First-principles data

When cubic CdS(110) on a cubic Li2S(110) substrate is calculated with r²SCAN+rVV10, the W_sep is 1.19 J/m², the shortest distance across the interface is 2.42 Å and the potential step due to the interface dipole is 0.958 eV.
When Fm-3m Xe(111) on Fm-3m Mg2Sn(111) is calculated with r²SCAN+rVV10, the W_sep is 0.154 J/m², the shortest distance across the interface is 3.53 Å and the potential step due to the interface dipole is -0.302 eV.
We ran r²SCAN+rVV10 on tetragonal IrO2(101) on a tetragonal ZnSb2O6(101) substrate, lattice match 2 (remark: this method failed a lab check: work of separation) and found that its W_sep is 1.56 J/m².
We ran r²SCAN+rVV10 on cubic MgSc2S4(110) on a rhombohedral GeTe(11-20) substrate and found that its W_sep is 0.565 J/m², its shortest distance across the interface is 2.48 Å and its potential step due to the interface dipole is -0.264 eV.
When I4/mmm Nd2O2Te(103) on I4/mmm Sm2O2Te(103) is calculated with r²SCAN+rVV10, the W_sep is 1.89 J/m², the shortest distance across the interface is 2.29 Å and the potential step due to the interface dipole is -0.0827 eV.
We ran r²SCAN+rVV10 on Pnma Cr3C2(100) on Pnma SrSnO3(010) (remark: this method failed a lab check: work of separation) and found that its W_sep is 3.01 J/m².
When orthorhombic HfGeTe4(010) on an orthorhombic Sc2Se3(001) substrate is calculated with r²SCAN+rVV10, the W_sep is 0.376 J/m², the shortest distance across the interface is 3.06 Å and the potential step due to the interface dipole is -0.402 eV.
When tetragonal CuAlS2(110) on a rhombohedral LaAlO3(11-20) substrate is calculated with r²SCAN+rVV10, the W_sep is 1.68 J/m², the shortest distance across the interface is 1.87 Å and the potential step due to the interface dipole is 1.51 eV.